Simulation summary

According to HSE06, In3Sb2As (#139) (+1.6% uniaxial strain along [110]) has a computed energy band gap of 0.00 eV.

According to HSE06, stannite-type Cu2ZnGeTe4 (+1.12% shear strain between [001] and [100]) has a computed energy band gap of 0.37 eV.

At the LDA level, Hf2WS2Se4 (#156) (-2.4% uniaxial strain along [1-100]) shows a computed energy band gap of 0.00 eV.

According to GW (G0W0 from HSE06), Zn3Y2O6 (R3m) has a computed energy band gap of 3.55 eV.

According to v2-sregTM, Hf4ZrMn5 intermetallic (#123) (spins alternating (100) planes) has a computed energy band gap of 0.00 eV.

According to r²SCAN-L, SrGe3Te4 (Pm) (on the lattice of BaGe3Te4) has a computed energy band gap of 0.75 eV.

According to TASK, Ba6MoWO12 (R-3) has a computed energy band gap of 3.47 eV.

At the HSEsol level, Ru3Ni3GeSi5 (#99) shows a computed energy band gap of 0.00 eV.